With LDA, we obtain for Sc3CoAg2 (Cmmm) (biaxially strained by -1.2% in the (001) plane) a N(E) within ~0.4 eV of E_F of 0.770 states/eV per atom, an E_strain of 2.025 meV per atom and a mean biaxial stress (tension positive) of -1.246 GPa.

Calculations on Na2VS2F (C2/m) (at 8 gigapascals) with r²SCAN yield a N(E) within ~0.4 eV of E_F of 0.290 states/eV per atom and a largest atomic spin magnetic moment of 1.542 Bohr magnetons.

Calculations on CoCu11 (C2/m) (biaxially strained by +3% in the (010) plane) with PBEsol yield a N(E) within ~0.4 eV of E_F of 0.537 states/eV per atom, a spin polarization around the Fermi energy of -37.32 %, a largest atomic spin magnetic moment of 1.298 Bohr magnetons and a mean biaxial stress (tension positive) of 7.929 GPa.

Calculations on V5S4Se6 (P3m1) with rev-vdW-DF2 yield a N(E) within ~0.4 eV of E_F of 0.657 states/eV per atom.

With r²SCAN, we obtain for Mn5Pt (Cmmm) a N(E) within ~0.4 eV of E_F of 0.670 states/eV per atom, a G_VRH of 64.27 GPa, a Young's modulus (Voigt–Reuss–Hill average) of 157.8 GPa, a largest atomic spin magnetic moment of 4.038 Bohr magnetons, a Poisson's ratio from the Hill-averaged bulk and shear moduli of 0.227 and a polycrystalline longitudinal sound velocity of 4.518 km/s.

Calculations on Ti6MoAl5 (Cmmm) with WC yield a N(E) within ~0.4 eV of E_F of 0.938 states/eV per atom.

With PBEsol, we obtain for CoPt3Ni12 (P4/mmm) a N(E) within ~0.4 eV of E_F of 1.472 states/eV per atom, a spin polarization around the Fermi energy of -54.42 % and a largest atomic spin magnetic moment of 1.799 Bohr magnetons.

With rev-vdW-DF2, we obtain for C3Te2 (Cmce) (at 8 gigapascals) a N(E) within ~0.4 eV of E_F of 0.366 states/eV per atom.

With r²SCAN, we obtain for Sn3Pb3C4Ge2 (Pmm2) (ε_[100] = -3%, uniaxial) a N(E) within ~0.4 eV of E_F of 0.153 states/eV per atom, an E_strain of 7.977 meV per atom and a uniaxial stress (tension positive) of -3.876 GPa.

Calculations on γ-brass Au9In4 (under biaxial strain of +3% in the (001) plane, other dimensions fixed) with BEEF-vdW yield a N(E) within ~0.4 eV of E_F of 0.309 states/eV per atom, an E_strain of 16.54 meV per atom and a mean biaxial stress (tension positive) of 3.840 GPa.

With r2SCAN+D3(BJ), we obtain for Ag8CuSn3 (P3m1) (remark: doubtful) a N(E) within ~0.4 eV of E_F of 0.343 states/eV per atom.

With LDA, we obtain for Si5NbAl2C4 (P3m1) a N(E) within ~0.4 eV of E_F of 0.284 states/eV per atom.

Calculations on W3TaS2Se4Te2 (P3m1) (0% unlike-species pairs, P3m1 ordering) with mBEEF yield a N(E) within ~0.4 eV of E_F of 0.277 states/eV per atom.

Calculations on Hf4Pd2AgAu5 (I4mm) (10% unlike-species pairs, I4mm ordering) with MGGAC yield a N(E) within ~0.4 eV of E_F of 0.346 states/eV per atom.

Calculations on C18H10F2N2Se4 (P-1) with HSE06+D3(BJ) yield a N(E) within ~0.4 eV of E_F of 0.069 states/eV per atom.

With r²SCAN, we obtain for Sn2Re2STe7 (P3m1) a N(E) within ~0.4 eV of E_F of 0.560 states/eV per atom.

Calculations on FePdB2 (Imma) (FM state) with PBEsol yield a N(E) within ~0.4 eV of E_F of 0.525 states/eV per atom, a spin polarization around the Fermi energy of -41.21 % and a largest atomic spin magnetic moment of 0.869 Bohr magnetons.

Calculations on Ir2Ni (Cmmm) with PBEsol yield a N(E) within ~0.4 eV of E_F of 1.378 states/eV per atom, a spin polarization around the Fermi energy of -1.49 %, a largest atomic spin magnetic moment of 0.325 Bohr magnetons and a total energy with respect to the I4/mmm-ordered phase of 39.63 meV per atom.

With PBEsol, we obtain for GaB5P6 (P3m1) (biaxially strained by -1.5% in the (10-10) plane) a N(E) within ~0.4 eV of E_F of 0.097 states/eV per atom, an E_strain of 6.834 meV per atom and a mean biaxial stress (tension positive) of -5.919 GPa.

With N12, we obtain for GaAl2N2As (P3m1) (biaxially strained by +0.75% in the (10-10) plane) a N(E) within ~0.4 eV of E_F of 0.182 states/eV per atom.

Calculations on CaMg5InGa (C2/c) (fixed CaMg5AlGa cell) with PBEsol yield a N(E) within ~0.4 eV of E_F of 0.377 states/eV per atom.

With LDA, we obtain for Ti10ON (P-1) (+2% strain along [001], no Poisson relaxation) a N(E) within ~0.4 eV of E_F of 0.944 states/eV per atom.

With LDA, we obtain for CsIn3 (I-4m2) (ε_[001] = -0.5%, uniaxial) a N(E) within ~0.4 eV of E_F of 0.181 states/eV per atom.

Calculations on In5MnPt6 (Immm) with HSE12 yield a N(E) within ~0.4 eV of E_F of 0.264 states/eV per atom, a spin polarization around the Fermi energy of 0.08 % and a largest atomic spin magnetic moment of 4.567 Bohr magnetons.

With WC, we obtain for Nb4GaS8 (F-43m) (at 4 gigapascals) a N(E) within ~0.4 eV of E_F of 0.485 states/eV per atom.

Calculations on Pt2Ni3AgAl6 (Amm2) with PBEsol yield a N(E) within ~0.4 eV of E_F of 0.335 states/eV per atom.

Calculations on Pd8SbP2 (C2/m) (under biaxial strain of +1.5% in the (100) plane, other dimensions fixed) with PBEsol yield a N(E) within ~0.4 eV of E_F of 0.405 states/eV per atom, an E_strain of 8.343 meV per atom and a mean biaxial stress (tension positive) of 5.635 GPa.

Calculations on PdGe2 (Cmce) (+4.5% uniaxial strain along [001]) with r2SCAN+SOC yield a N(E) within ~0.4 eV of E_F of 0.353 states/eV per atom.

Calculations on Ba2CaScTi2O9 (P-3m1) with mBEEF yield a N(E) within ~0.4 eV of E_F of 0.498 states/eV per atom.

Calculations on VPt2SSe5 (P3m1) (spin-unpolarized) with LDA yield a N(E) within ~0.4 eV of E_F of 0.569 states/eV per atom.

Calculations on Ir2Cu4Al9 (P-3m1) with r²SCAN yield a N(E) within ~0.4 eV of E_F of 0.185 states/eV per atom.

Calculations on Ti6NbAl5 (Cmmm) (+0.8% biaxial strain in the (010) plane) with PBEsol yield a N(E) within ~0.4 eV of E_F of 0.888 states/eV per atom, an E_strain of 1.601 meV per atom and a mean biaxial stress (tension positive) of 1.916 GPa.